amorphous SiO2 on amorphous InGaZnO4 (model 2), In atom (bonded to 4 O at 2.10 to 2.12 Å and 1 N at 2.13 Å; bonded to the added N; 0.1 Å into the amorphous InGaZnO4 from the interface) at an O vacancy with added N (charge -1; 1.7 Å into the amorphous SiO2 from the interface) in a stack
functional: DFT-HSE06
remark: one small model of the interface
q_IAO(In) in the ground state: 1.21 e